Relaxed structures from a DFT study of these cases:
- HfCl4 adsorbed on a full inhibitor layer of benzoic acid (bound by PhCOOH + OH* → C7H5O2* + H2O; 5.0 per nm²) on amorphous HfO2 with 6.7 OH per nm²
- the reaction HfCl4 → HfCl3* + Cl* at a full inhibitor layer of benzoic acid (bound by PhCOOH + OH* → C7H5O2* + H2O; 5.0 per nm²) on amorphous HfO2 with 6.7 OH per nm²
- the reaction [C7H5O2]* + HfCl4 → Cl* + [C7H5O2]HfCl3* at a full inhibitor layer of benzoic acid (bound by PhCOOH + OH* → C7H5O2* + H2O; 5.0 per nm²) on amorphous HfO2 with 6.7 OH per nm²
- the reaction O-H* + HfCl4 → O-HfCl3* + HCl at a full inhibitor layer of benzoic acid (bound by PhCOOH + OH* → C7H5O2* + H2O; 5.0 per nm²) on amorphous HfO2 with 6.7 OH per nm²
- HfCl4 adsorbed on a full inhibitor layer of benzoic acid (bound by PhCOOH + OH* → C7H5O2* + H2O; 5.0 per nm²), less one molecule per cell, on amorphous HfO2 with 6.7 OH per nm²
- the reaction [C7H5O2]* + HfCl4 → Cl* + [C7H5O2]HfCl3* at a full inhibitor layer of benzoic acid (bound by PhCOOH + OH* → C7H5O2* + H2O; 5.0 per nm²), less one molecule per cell, on amorphous HfO2 with 6.7 OH per nm²
- the reaction HfCl4 → HfCl3* + Cl* at a full inhibitor layer of benzoic acid (bound by PhCOOH + OH* → C7H5O2* + H2O; 5.0 per nm²), less one molecule per cell, on amorphous HfO2 with 6.7 OH per nm²
- the reaction O-H* + HfCl4 → O-HfCl3* + HCl at a full inhibitor layer of benzoic acid (bound by PhCOOH + OH* → C7H5O2* + H2O; 5.0 per nm²), less one molecule per cell, on amorphous HfO2 with 6.7 OH per nm²

They can include metastable forms and reference structures, such as a clean host or a free molecule. Learned potentials proposed many of the starting structures, and made any amorphous part.

A slab (C42Cl4H38Hf29O69), relaxed in r2SCAN+rVV10 with the first 49 atoms held:
182
Lattice="11.0452 0 0 -0.3012 10.8186 0 0 0 35" pbc="T T F"
H 3.936 6.808 6
O 4.147 7.473 6.655
H 0.503 1.544 7.021
H 2.618 3.776 7.005
O 1.034 0.885 7.479
O 1.971 3.436 7.627
H 6.892 8.544 7.691
O 1.544 9.102 7.87
O 9.528 8.735 8.066
Hf 3.057 7.979 8.209
H 4.377 10.627 8.22
O 2.018 6.307 8.3
O 4.565 9.685 8.311
O 6.901 8.257 8.61
Hf -0.088 9.996 8.559
O 10.165 4.413 8.75
Hf 2.333 1.742 8.914
O 4.261 1.958 8.916
Hf 1.026 4.792 8.981
H 6.879 6.044 8.958
O 9.872 0.572 9.287
O 6.962 5.309 9.578
O 7.571 2.533 9.751
Hf 8.725 8.243 9.782
O 1.72 0.124 9.932
Hf 5.617 9.168 10.042
O 1.548 3.061 10.13
Hf 8.717 4.309 10.109
O 3.958 7.954 10.117
Hf 5.618 2.347 10.356
O 9.403 6.454 10.389
O 10.53 9.066 10.431
O 5.564 0.263 10.567
Hf 8.797 1.012 10.78
O 7.66 9.826 10.836
O 0.983 5.385 10.872
O 5.046 4.194 10.951
O 6.887 7.56 10.973
O 9.74 2.813 11.216
Hf 6.206 5.764 11.69
O 1.466 8.172 11.661
Hf 0.733 10.249 11.7
Hf -0.152 6.857 11.828
Hf 0.517 3.438 11.92
O 7.726 4.499 11.956
O 4.279 2.079 12.061
O 6.846 1.814 12.203
Hf 3.387 7.977 12.179
O 5.192 9.052 12.168
O 10.016 0.154 12.215
O 1.031 1.487 12.359
O 4.15 6.118 12.384
O 10.335 5.025 12.65
O 2.857 10.198 12.591
Hf 5.191 0.314 12.673
O 9.376 8.107 12.723
Hf 4.026 3.946 12.758
Hf 7.348 8.7 12.775
O 2.078 4.003 13.182
O 6.757 6.874 13.458
Hf 7.49 3.206 13.574
O 5.763 4.302 13.614
O 6.618 10.458 13.61
O 0.481 9.884 13.704
O 0.376 6.918 13.896
Hf 10.771 1.02 13.953
O 8.845 1.69 14.15
O -0.077 3.097 14.23
O 3.021 8.14 14.247
O 4.384 0.456 14.634
O 8.284 4.812 14.607
Hf 10.311 5.158 14.679
Hf 10.119 8.577 14.675
Hf 2.313 10.159 14.663
O 7.954 8.741 14.808
O 3.77 3.19 14.971
O 1.604 1.121 15.06
O 6.632 2.008 15.102
Hf 1.765 3.188 15.138
Hf 7.966 0.22 15.217
H 5.409 5.254 15.16
O 9.636 10.516 15.324
Hf 7.491 6.619 15.373
Hf 1.893 7.025 15.471
O 1.162 5.084 15.583
O 9.53 6.85 15.6
O 5.606 5.861 15.911
O 0.812 8.593 15.899
Hf 4.915 1.931 15.99
O 2.948 9.891 16.698
O 9.912 4.433 16.771
O 3.121 6.5 16.91
O 6.491 0.214 16.996
H 6.48 3.81 17.082
O 7.212 7.924 17.067
O 8.458 1.154 17.222
O 1.417 2.754 17.22
O 5.555 3.545 17.227
O 7.899 5.319 17.241
O 3.842 1.024 17.585
C 9.08 4.96 17.554
C 7.36 0.835 17.74
Hf 4.526 5.453 17.725
C 3.022 10.678 17.676
O 3.131 3.889 18.004
H 1.351 8.638 18.097
C 2.097 3.184 18.19
C 6.725 7.75 18.212
H 8.939 9.278 18.162
H 0.55 5.263 18.384
O 5.701 7.05 18.438
H 10.826 2.052 18.95
C 9.529 5.235 18.949
C 1.611 9.144 19.017
C 2.474 10.24 18.973
C 7.075 1.154 19.146
H 8.497 2.757 19.178
C 10.894 5.365 19.206
C 8.533 9.169 19.161
C 7.385 8.405 19.362
H 5.325 10.416 19.394
C 1.673 2.853 19.565
O 3.545 6.168 19.668
C 7.788 2.183 19.76
C 0.416 2.294 19.796
O 5.267 4.826 19.809
H 7.547 5.326 19.773
C 6.164 0.401 19.878
C 8.607 5.42 19.978
C 3.081 0.112 20.143
H 3.724 0.975 20.085
H 10.017 10.406 20.078
C 1.059 8.762 20.226
C 9.141 9.793 20.24
H 0.348 7.951 20.252
H 3.516 3.493 20.433
C 4.421 5.589 20.371
C 0.292 5.645 20.489
C 2.513 3.148 20.638
C 6.871 8.243 20.648
H 1.353 5.759 20.672
H 5.974 7.656 20.786
C -0.007 2.083 21.101
C 7.583 2.457 21.1
C 5.993 0.654 21.231
H 10.06 1.66 21.287
C 9.053 5.7 21.263
C 1.397 9.427 21.399
C 2.27 10.507 21.359
C 10.416 5.806 21.517
C 8.635 9.618 21.523
H 8.128 3.268 21.565
C 7.502 8.835 21.728
H 5.315 0.037 21.807
C 6.696 1.683 21.841
C 4.474 5.816 21.836
H 3.039 7.402 21.764
C 2.081 2.954 21.939
H 8.33 5.853 22.057
C 0.812 2.433 22.169
H 5.94 4.296 22.161
H 2.824 0.224 22.266
H 0.96 9.11 22.342
C 3.688 6.818 22.406
H 9.121 10.102 22.364
H 10.775 6.056 22.512
C 5.336 5.062 22.631
H 7.099 8.702 22.726
H 2.735 3.202 22.768
H 6.557 1.879 22.899
H 0.466 2.278 23.185
C 3.772 7.068 23.768
C 5.401 5.303 23.997
H 3.171 7.854 24.21
Cl 8.826 3.343 24.362
H 6.059 4.708 24.62
C 4.624 6.309 24.565
Cl 9.032 7.121 24.73
Cl 1.12 4.998 25.021
Hf 9.899 5.097 25.404
H 4.683 6.5 25.63
Cl 9.541 4.891 27.667

A slab (C42Cl4H38Hf29O69), relaxed in r2SCAN+rVV10 with the first 49 atoms held:
182
Lattice="11.0452 0 0 -0.3012 10.8186 0 0 0 35" pbc="T T F"
H 3.936 6.808 6
O 4.147 7.473 6.655
H 0.503 1.544 7.021
H 2.618 3.776 7.005
O 1.034 0.885 7.479
O 1.971 3.436 7.627
H 6.892 8.544 7.691
O 1.544 9.102 7.87
O 9.528 8.735 8.066
Hf 3.057 7.979 8.209
H 4.377 10.627 8.22
O 2.018 6.307 8.3
O 4.565 9.685 8.311
O 6.901 8.257 8.61
Hf -0.088 9.996 8.559
O 10.165 4.413 8.75
Hf 2.333 1.742 8.914
O 4.261 1.958 8.916
Hf 1.026 4.792 8.981
H 6.879 6.044 8.958
O 9.872 0.572 9.287
O 6.962 5.309 9.578
O 7.571 2.533 9.751
Hf 8.725 8.243 9.782
O 1.72 0.124 9.932
Hf 5.617 9.168 10.042
O 1.548 3.061 10.13
Hf 8.717 4.309 10.109
O 3.958 7.954 10.117
Hf 5.618 2.347 10.356
O 9.403 6.454 10.389
O 10.53 9.066 10.431
O 5.564 0.263 10.567
Hf 8.797 1.012 10.78
O 7.66 9.826 10.836
O 0.983 5.385 10.872
O 5.046 4.194 10.951
O 6.887 7.56 10.973
O 9.74 2.813 11.216
Hf 6.206 5.764 11.69
O 1.466 8.172 11.661
Hf 0.733 10.249 11.7
Hf -0.152 6.857 11.828
Hf 0.517 3.438 11.92
O 7.726 4.499 11.956
O 4.279 2.079 12.061
O 6.846 1.814 12.203
Hf 3.387 7.977 12.179
O 5.192 9.052 12.168
O 10.015 0.155 12.217
O 1.029 1.488 12.36
O 4.15 6.117 12.384
O 2.857 10.199 12.591
Hf 5.192 0.315 12.674
O 10.335 5.024 12.652
O 9.377 8.108 12.722
Hf 4.026 3.945 12.759
Hf 7.348 8.702 12.774
O 2.078 4.001 13.185
O 6.758 6.875 13.458
Hf 7.49 3.206 13.575
O 5.762 4.301 13.615
O 6.617 10.459 13.614
O 0.481 9.885 13.703
O 0.374 6.916 13.895
Hf 10.77 1.02 13.953
O 8.843 1.688 14.152
O -0.078 3.096 14.234
O 3.02 8.139 14.245
O 4.386 0.456 14.635
O 8.282 4.81 14.613
Hf 10.308 5.158 14.682
Hf 10.119 8.578 14.671
Hf 2.315 10.159 14.66
O 7.955 8.743 14.808
O 3.77 3.185 14.976
O 1.605 1.12 15.059
O 6.628 2.007 15.102
Hf 1.764 3.187 15.139
Hf 7.965 0.222 15.223
H 5.415 5.25 15.151
O 9.635 10.515 15.324
Hf 7.491 6.624 15.374
Hf 1.891 7.022 15.466
O 1.159 5.082 15.583
O 9.529 6.853 15.598
O 5.606 5.856 15.905
O 0.814 8.593 15.893
Hf 4.915 1.927 15.999
O 2.964 9.881 16.687
O 9.907 4.45 16.788
O 3.117 6.491 16.901
O 6.504 0.244 17.023
H 6.488 3.806 17.078
O 7.191 7.942 17.055
O 8.483 1.165 17.221
O 1.419 2.748 17.223
O 5.564 3.542 17.226
O 7.899 5.348 17.252
O 3.844 1.006 17.599
C 9.079 4.985 17.569
Hf 4.526 5.45 17.715
C 3.031 10.655 17.676
C 7.386 0.866 17.753
O 3.145 3.872 17.992
H 1.346 8.628 18.027
C 2.115 3.164 18.186
C 6.687 7.777 18.194
H 8.943 9.248 18.177
H 0.551 5.206 18.422
O 5.66 7.081 18.412
H 10.866 2.008 18.969
C 9.527 5.254 18.965
C 1.604 9.101 18.964
C 2.475 10.19 18.961
C 7.117 1.206 19.158
H 8.612 2.742 19.187
C 10.892 5.329 19.238
C 8.51 9.162 19.167
C 7.336 8.436 19.349
H 5.303 10.534 19.413
C 1.716 2.814 19.565
O 3.527 6.148 19.663
C 0.466 2.246 19.808
C 7.875 2.205 19.77
O 5.284 4.852 19.792
H 7.543 5.42 19.773
C 6.169 0.502 19.893
C 8.604 5.477 19.988
H 3.719 0.888 20.131
H 0.319 7.878 20.149
H 10.008 10.365 20.108
C 3.076 0.024 20.155
C 1.036 8.685 20.154
C 9.111 9.78 20.253
H 3.572 3.448 20.411
C 4.421 5.594 20.36
C 0.288 5.578 20.529
C 2.573 3.098 20.627
C 6.785 8.303 20.622
H 1.351 5.643 20.721
H 5.865 7.748 20.743
C 0.061 2.026 21.117
C 7.678 2.497 21.108
C 5.996 0.78 21.241
H 10.131 1.6 21.312
C 9.049 5.727 21.279
C 1.37 9.308 21.35
C 2.251 10.383 21.353
C 8.562 9.64 21.523
H 8.262 3.282 21.572
C 10.413 5.762 21.554
C 7.404 8.892 21.711
H 5.287 0.201 21.82
C 6.746 1.778 21.848
C 4.481 5.82 21.824
H 2.88 7.237 21.801
C 2.158 2.894 21.933
H 6.116 4.474 22.097
H 8.327 5.895 22.07
C 0.892 2.373 22.177
H 2.799 0.068 22.28
H 0.926 8.963 22.278
C 3.604 6.724 22.422
H 9.037 10.141 22.362
C 5.444 5.165 22.591
H 10.762 5.949 22.564
H 6.964 8.79 22.696
H 2.823 3.136 22.754
H 6.606 1.991 22.902
H 0.555 2.219 23.196
C 3.693 6.973 23.785
C 5.527 5.412 23.954
H 3.016 7.682 24.25
H 6.277 4.907 24.553
C 4.653 6.317 24.552
Cl 8.936 7.164 24.732
Cl 0.062 10.255 24.776
Cl 7.36 10.578 25.06
H 4.722 6.513 25.616
Hf 9.185 9.28 25.594
Cl 9.342 9.13 27.886

A slab (C42H38Hf28O69), relaxed in r2SCAN+rVV10 with the first 49 atoms held:
177
Lattice="11.0452 0 0 -0.3012 10.8186 0 0 0 32.5" pbc="T T F"
H 3.936 6.808 6
O 4.147 7.473 6.655
H 0.503 1.544 7.021
H 2.618 3.776 7.005
O 1.034 0.885 7.479
O 1.971 3.436 7.627
H 6.892 8.544 7.691
O 1.544 9.102 7.869
O 9.528 8.735 8.066
Hf 3.057 7.979 8.209
H 4.377 10.627 8.22
O 2.018 6.307 8.3
O 4.565 9.685 8.312
O 6.901 8.257 8.61
Hf -0.088 9.996 8.559
O 10.165 4.413 8.75
Hf 2.333 1.742 8.914
O 4.261 1.958 8.916
Hf 1.026 4.792 8.981
H 6.879 6.044 8.958
O 9.872 0.572 9.287
O 6.962 5.309 9.578
O 7.571 2.533 9.751
Hf 8.725 8.243 9.782
O 1.72 0.124 9.932
Hf 5.617 9.168 10.042
O 1.548 3.061 10.13
Hf 8.717 4.309 10.109
O 3.958 7.954 10.117
Hf 5.618 2.347 10.356
O 9.403 6.454 10.389
O 10.53 9.066 10.431
O 5.564 0.263 10.567
Hf 8.797 1.012 10.78
O 7.66 9.826 10.836
O 0.983 5.385 10.872
O 5.046 4.194 10.951
O 6.887 7.56 10.973
O 9.74 2.813 11.216
Hf 6.206 5.764 11.69
O 1.466 8.172 11.661
Hf 0.733 10.249 11.7
Hf -0.152 6.857 11.828
Hf 0.517 3.438 11.92
O 7.726 4.499 11.956
O 4.279 2.079 12.061
O 6.846 1.814 12.203
Hf 3.387 7.977 12.179
O 5.192 9.052 12.168
O 10.015 0.154 12.216
O 1.03 1.487 12.36
O 4.15 6.118 12.384
O 2.858 10.198 12.592
Hf 5.192 0.314 12.674
O 10.335 5.026 12.651
O 9.377 8.108 12.723
Hf 4.027 3.946 12.758
Hf 7.348 8.701 12.774
O 2.079 4.002 13.182
O 6.758 6.874 13.458
Hf 7.491 3.206 13.574
O 5.763 4.301 13.615
O 6.618 10.458 13.612
O 0.481 9.885 13.704
O 0.375 6.918 13.896
Hf 10.77 1.02 13.953
O 8.844 1.69 14.151
O -0.078 3.097 14.231
O 3.021 8.138 14.246
O 4.386 0.456 14.635
O 8.282 4.812 14.613
Hf 10.31 5.16 14.68
Hf 10.119 8.578 14.674
Hf 2.314 10.158 14.662
O 7.954 8.741 14.808
O 3.77 3.189 14.974
O 1.604 1.121 15.06
O 6.629 2.006 15.101
Hf 1.765 3.188 15.136
Hf 7.964 0.223 15.22
H 5.414 5.252 15.155
O 9.634 10.516 15.324
Hf 7.491 6.623 15.374
Hf 1.891 7.024 15.469
O 1.159 5.083 15.581
O 9.531 6.853 15.6
O 5.606 5.86 15.906
O 0.814 8.594 15.897
Hf 4.915 1.93 15.994
O 2.961 9.878 16.691
O 9.911 4.445 16.783
O 3.117 6.492 16.907
O 6.508 0.228 17.012
H 6.488 3.81 17.077
O 7.193 7.935 17.061
O 8.474 1.174 17.219
O 1.424 2.753 17.218
O 5.564 3.545 17.224
O 7.9 5.34 17.25
O 3.849 1.007 17.589
C 9.08 4.975 17.565
C 7.382 0.853 17.748
Hf 4.529 5.452 17.718
C 3.037 10.656 17.674
O 3.146 3.876 18.004
H 1.375 8.608 18.079
H 8.932 9.263 18.15
C 2.113 3.169 18.187
C 6.707 7.76 18.206
H 0.55 5.242 18.409
O 5.679 7.065 18.432
H 10.854 2.018 18.946
C 9.528 5.237 18.964
C 1.637 9.104 19.004
C 2.497 10.202 18.97
C 7.108 1.168 19.158
H 8.557 2.747 19.203
C 10.893 5.342 19.229
C 8.532 9.155 19.151
C 7.376 8.405 19.356
H 5.34 10.448 19.396
C 1.699 2.821 19.561
O 3.535 6.154 19.666
C 7.84 2.179 19.78
C 0.447 2.253 19.792
O 5.275 4.833 19.795
H 7.545 5.348 19.783
C 6.188 0.423 19.886
C 8.605 5.424 19.994
C 3.105 0.063 20.147
H 3.743 0.929 20.096
H 10.04 10.366 20.063
H 0.379 7.894 20.229
C 1.087 8.707 20.21
C 9.157 9.765 20.228
H 3.545 3.457 20.427
C 4.412 5.574 20.363
C 0.289 5.587 20.521
C 2.544 3.108 20.633
C 6.868 8.241 20.645
H 1.352 5.674 20.708
H 5.965 7.663 20.785
C 0.031 2.029 21.096
C 7.643 2.443 21.125
C 6.02 0.669 21.241
H 10.1 1.6 21.281
C 9.052 5.666 21.286
C 1.428 9.359 21.389
C 2.298 10.442 21.359
C 8.656 9.591 21.513
H 8.205 3.238 21.598
C 10.415 5.736 21.553
C 7.515 8.821 21.723
H 5.333 0.058 21.812
C 4.443 5.755 21.835
H 2.878 7.212 21.82
C 6.741 1.68 21.859
C 2.116 2.903 21.934
H 6.029 4.352 22.102
H 8.331 5.806 22.084
C 0.85 2.377 22.165
H 2.854 0.149 22.271
H 0.995 9.032 22.329
C 3.567 6.654 22.442
H 9.154 10.064 22.353
C 5.36 5.04 22.604
H 10.765 5.919 22.564
H 7.121 8.688 22.724
H 2.773 3.15 22.762
H 6.605 1.87 22.919
H 0.505 2.22 23.182
C 3.609 6.834 23.817
C 5.397 5.221 23.98
H 2.934 7.537 24.291
H 6.11 4.668 24.58
C 4.521 6.117 24.587
H 4.554 6.261 25.661

A slab (C42Cl4H38Hf29O69), relaxed in r2SCAN+rVV10 with the first 49 atoms held:
182
Lattice="11.0452 0 0 -0.3012 10.8186 0 0 0 35" pbc="T T F"
H 3.936 6.808 6
O 4.147 7.473 6.655
H 0.503 1.544 7.021
H 2.618 3.776 7.005
O 1.034 0.885 7.479
O 1.971 3.436 7.627
H 6.892 8.544 7.691
O 1.544 9.102 7.869
O 9.528 8.735 8.066
Hf 3.057 7.979 8.209
H 4.377 10.627 8.22
O 2.018 6.307 8.3
O 4.565 9.685 8.311
O 6.901 8.257 8.61
Hf -0.088 9.996 8.559
O 10.165 4.413 8.75
Hf 2.333 1.742 8.914
O 4.261 1.958 8.916
Hf 1.026 4.792 8.981
H 6.879 6.044 8.958
O 9.872 0.572 9.287
O 6.962 5.309 9.578
O 7.571 2.533 9.751
Hf 8.725 8.243 9.782
O 1.72 0.124 9.932
Hf 5.617 9.168 10.042
O 1.548 3.061 10.13
Hf 8.717 4.309 10.109
O 3.958 7.954 10.117
Hf 5.618 2.347 10.356
O 9.403 6.454 10.389
O 10.53 9.066 10.431
O 5.564 0.263 10.567
Hf 8.797 1.012 10.78
O 7.66 9.826 10.836
O 0.983 5.385 10.872
O 5.046 4.194 10.951
O 6.887 7.56 10.973
O 9.74 2.813 11.216
Hf 6.206 5.764 11.69
O 1.466 8.172 11.661
Hf 0.733 10.249 11.7
Hf -0.152 6.857 11.828
Hf 0.517 3.438 11.92
O 7.726 4.499 11.956
O 4.279 2.079 12.061
O 6.846 1.814 12.203
Hf 3.387 7.977 12.179
O 5.192 9.052 12.168
O 10 0.176 12.2
O 1.071 1.49 12.387
O 4.162 6.117 12.367
O 2.868 10.151 12.566
Hf 5.229 0.36 12.72
O 10.34 5.056 12.663
O 9.353 8.123 12.664
Hf 3.997 3.946 12.76
Hf 7.309 8.695 12.768
O 2.065 3.963 13.224
O 6.789 6.872 13.466
Hf 7.436 3.206 13.591
O 5.723 4.312 13.626
O 0.469 9.915 13.64
O 6.632 10.438 13.634
Hf 10.728 1.087 13.867
O 0.346 6.988 13.974
O 8.796 1.707 14.186
O -0.071 3.107 14.176
O 2.87 8.034 14.269
Hf 10.076 8.56 14.541
O 4.317 0.356 14.648
Hf 2.353 10.006 14.597
O 8.242 4.777 14.691
Hf 10.264 5.194 14.7
O 6.398 1.84 14.837
O 7.955 8.768 14.815
O 3.686 3.059 14.998
H 5.527 5.258 14.979
Hf 1.714 3.193 15.244
O 9.675 10.552 15.207
Hf 7.878 0.272 15.279
O 1.473 0.949 15.332
Hf 7.496 6.704 15.438
O 1.123 5.078 15.521
O 9.505 6.904 15.548
O 5.672 5.846 15.771
Hf 1.856 6.962 15.8
O 0.769 9.055 15.867
Hf 4.841 1.821 16.065
H 6.842 3.7 16.484
O 3.214 9.251 16.577
O 3.24 5.949 16.719
O 5.955 3.493 16.803
O 9.936 4.693 16.834
O 8.02 1.823 16.931
Hf -0.026 10.658 16.861
Cl 10.617 2.105 17.044
O 6.41 0.366 17.088
O 7.098 7.88 17.201
O 3.759 0.481 17.39
O 1.934 3.183 17.443
O 7.924 5.488 17.374
Hf 4.823 5.128 17.542
C 3.4 10.03 17.562
Cl 8.801 9.987 17.602
C 7.258 1.184 17.681
C 9.087 5.062 17.681
Cl 0.534 7.128 17.826
O 4.048 3.047 17.963
C 2.805 2.949 18.304
O 5.418 6.961 18.28
C 6.512 7.603 18.28
H 2.96 7.482 18.372
H 0.492 4.578 18.62
C 3.378 9.506 18.938
H 8.896 2.753 19.016
C 7.35 1.287 19.133
C 9.517 5.062 19.117
H 9.105 8.123 19.069
Cl 0.485 10.321 19.127
C 2.984 8.196 19.171
H 0.389 2.284 19.376
C 10.862 4.843 19.418
O 5.759 4.63 19.518
H 5.656 10.544 19.52
O 3.696 5.334 19.575
C 7.027 7.999 19.615
C 8.287 2.161 19.678
C 2.486 2.587 19.694
H 4.052 0.581 19.834
H 7.59 5.473 19.936
C 8.38 8.255 19.855
C 6.601 0.465 19.963
C 3.469 10.38 20.021
C 1.19 2.278 20.098
C 4.752 5.016 20.193
C 8.639 5.365 20.153
H 4.541 2.695 20.314
C 2.546 7.817 20.428
H 2.11 6.838 20.531
H 5.098 7.743 20.52
C 3.52 2.546 20.641
C 0.282 5.003 20.715
C 6.139 7.977 20.696
H 1.332 4.836 20.92
C 8.439 2.239 21.051
C 8.81 8.599 21.128
C 6.713 0.583 21.339
H 9.862 8.808 21.287
C 3.164 9.963 21.301
C 0.931 1.958 21.426
H 9.162 2.927 21.467
C 9.104 5.507 21.455
C 2.643 8.688 21.499
H 6.784 4.151 21.647
H 10.972 1.68 21.715
C 4.853 5.056 21.675
C 10.455 5.355 21.735
C 7.635 1.467 21.883
C 3.248 2.305 21.972
H 2.91 5.892 22.009
C 6.583 8.259 21.977
H 5.8 10.78 21.978
H 3.257 10.652 22.128
H 8.408 5.766 22.243
C 7.915 8.607 22.188
C 6.003 4.552 22.276
C 1.944 2.01 22.367
C 3.816 5.537 22.473
H 2.31 8.383 22.486
H 4.054 2.328 22.696
H 10.823 5.489 22.748
H 5.882 8.225 22.804
H 7.737 1.545 22.961
H 8.258 8.857 23.186
H 1.729 1.796 23.409
C 6.127 4.546 23.658
C 3.943 5.538 23.854
H 7.028 4.151 24.115
C 5.1 5.047 24.451
H 3.133 5.914 24.469
H 5.196 5.046 25.53

A slab (C35Cl4H34Hf29O68), relaxed in r2SCAN+rVV10 with the first 49 atoms held:
170
Lattice="11.0452 0 0 -0.3012 10.8186 0 0 0 35" pbc="T T F"
H 3.936 6.808 6
O 4.147 7.473 6.655
H 0.503 1.544 7.021
H 2.618 3.776 7.005
O 1.034 0.885 7.479
O 1.971 3.436 7.627
H 6.892 8.544 7.691
O 1.544 9.102 7.869
O 9.528 8.735 8.066
Hf 3.057 7.979 8.209
H 4.377 10.627 8.22
O 2.018 6.307 8.3
O 4.565 9.685 8.311
O 6.901 8.257 8.61
Hf -0.088 9.996 8.559
O 10.165 4.413 8.75
Hf 2.333 1.742 8.914
O 4.261 1.958 8.916
Hf 1.026 4.792 8.981
H 6.879 6.044 8.958
O 9.872 0.572 9.287
O 6.962 5.309 9.578
O 7.571 2.533 9.751
Hf 8.725 8.243 9.782
O 1.72 0.124 9.932
Hf 5.617 9.168 10.042
O 1.548 3.061 10.13
Hf 8.717 4.309 10.109
O 3.958 7.954 10.117
Hf 5.618 2.347 10.356
O 9.403 6.454 10.389
O 10.53 9.066 10.431
O 5.564 0.263 10.567
Hf 8.797 1.012 10.78
O 7.66 9.826 10.836
O 0.983 5.385 10.872
O 5.046 4.194 10.951
O 6.887 7.56 10.973
O 9.74 2.813 11.216
Hf 6.206 5.764 11.69
O 1.466 8.172 11.661
Hf 0.733 10.249 11.7
Hf -0.152 6.857 11.828
Hf 0.517 3.438 11.92
O 7.726 4.499 11.956
O 4.279 2.079 12.061
O 6.846 1.814 12.203
Hf 3.387 7.977 12.179
O 5.192 9.052 12.168
O 10.026 0.177 12.219
O 1.051 1.5 12.389
O 4.15 6.133 12.379
O 10.328 5.034 12.644
O 2.847 10.207 12.602
Hf 5.171 0.316 12.69
Hf 3.988 3.959 12.696
O 9.378 8.128 12.761
Hf 7.347 8.691 12.786
O 2.038 4.1 13.156
O 6.777 6.875 13.447
O 5.773 4.28 13.507
Hf 7.495 3.185 13.575
O 6.615 10.442 13.631
O 0.475 9.906 13.728
O 0.366 6.915 13.914
Hf 10.763 1.036 13.971
O 8.841 1.706 14.196
O -0.059 3.114 14.211
O 2.999 8.169 14.249
O 4.343 0.471 14.647
O 8.273 4.813 14.581
O 3.795 3.184 14.663
Hf 10.287 5.141 14.677
Hf 10.116 8.56 14.716
Hf 2.3 10.177 14.703
H 5.544 4.994 14.799
O 7.921 8.696 14.898
O 1.568 1.172 15.139
O 6.563 1.968 15.14
Hf 1.824 3.245 15.057
Hf 7.952 0.182 15.249
O 9.616 10.509 15.34
Hf 7.45 6.615 15.397
Hf 1.892 7.031 15.466
O 1.165 5.072 15.624
O 5.618 5.639 15.567
O 9.517 6.827 15.642
O 0.825 8.601 15.922
Hf 4.814 2.077 15.95
O 9.907 4.281 16.688
O 3.252 6.557 16.795
O 2.914 9.954 16.783
O 2.822 3.002 16.979
H 6.468 3.734 17.148
O 6.347 7.317 17.104
O 6.821 10.167 17.132
O 8.168 1.266 17.243
O 5.503 3.624 17.221
O 7.916 5.171 17.235
H 6.311 8.251 17.353
O 4.533 0.766 17.54
C 9.114 4.841 17.498
Hf 4.872 5.76 17.471
H 0.962 1.497 17.565
C 3.429 10.604 17.724
C 7.593 0.316 17.84
H 0.601 5.45 18.026
C 2.692 3.494 18.184
H 1.583 8.844 18.536
C 0.897 1.82 18.599
O 3.334 4.486 18.558
C 9.669 5.236 18.824
C -0.027 5.581 18.9
H 10.372 0.449 19.076
C 1.743 2.821 19.082
C 3.041 10.306 19.116
O 4.52 7.125 19.235
C 7.487 0.312 19.307
H 7.613 2.452 19.417
C 2.006 9.403 19.364
C -0.02 1.227 19.451
O 5.73 5.327 19.525
H 7.08 8.988 19.475
H 7.796 5.146 19.859
C 8.848 5.388 19.941
H 4.685 0.939 19.956
C 7.531 1.532 19.984
C 5.155 6.349 20.008
C 7.104 9.93 20.012
C 0.494 6.101 20.076
H 1.54 6.388 20.114
C 3.891 0.233 20.164
C 1.673 3.212 20.421
C 1.494 9.286 20.647
C 10.957 1.621 20.782
H 2.338 3.99 20.771
H 0.659 8.625 20.831
C 9.383 5.869 21.129
C 10.722 6.239 21.193
C 0.758 2.614 21.268
H 4.102 8.442 21.255
C 3.389 0.092 21.448
H 10.242 1.146 21.444
C 7.466 1.549 21.367
C 7.094 9.954 21.4
C 5.212 6.631 21.462
C 2.027 10.043 21.685
H 7.491 2.495 21.895
H 6.323 4.864 21.933
H 8.749 5.979 22.002
C 4.604 7.784 21.952
H 7.07 9.025 21.954
C 7.407 0.351 22.076
H 0.082 6.638 22.116
H 3.808 0.681 22.256
H 0.696 2.922 22.305
C 5.866 5.761 22.332
H 1.606 9.963 22.682
H 7.379 0.365 23.16
Cl 2.4 5.38 23.265
C 4.661 8.082 23.306
C 5.921 6.058 23.691
H 4.192 8.985 23.679
Cl 5.217 2.645 23.796
C 5.327 7.226 24.176
H 6.472 5.411 24.366
Hf 3.567 4.001 24.696
H 5.382 7.458 25.232
Cl 1.965 2.476 25.336
Cl 4.218 4.989 26.683
